Simulation summary

Q: What does transition-state theory on rev-vdW-DF2//r2SCAN+rVV10 give for tris(cyclopentadienyl)lanthanum adsorbed on a-HfO₂ with a surface OH coverage of 6.7 per nm² (supercell area 1.19 nm², p_gas = 10 Pa) (remark: not checked against measurements; one patch of a glass that a learned potential made)?
A: The log10 θeq of the intact molecule at 250 °C, neglecting reactions is -2.9.